Computed values

With r²SCAN, we obtain for BaLaF5 in C2/c a hole effective mass at 11° from the a* axis of 2.7 m_0, a hole band mass in a direction inclined at 11° to [001] of 6.9 m_0 and a b-axis hole mass m$_h$,b of 18 m_0.
With r²SCAN+rVV10, we obtain for tetragonal BaFScTe$_2$ in P4/mmm a m* of holes parallel to the (001) plane of 0.52 m_0 and a c-axis hole effective mass of 0.20 m_0.
Calculations on orthorhombic N$_7$Pa$_3$U in Cmcm with r²SCAN yield a m*$_h$,a of 1.0 m_0, a c-axis hole effective mass of 2.3 m_0 and a b-axis hole mass m$_h$,b of 4.9 m_0.
In the lab, AlSb (F-43m) shows a hole mass of 0.4 m_e (mean value). Calculations on wurtzite AlSb with r²SCAN+rVV10 yield a m* of holes parallel to the (001) plane of 0.50 m_0 and a c-axis hole effective mass of 0.81 m_0.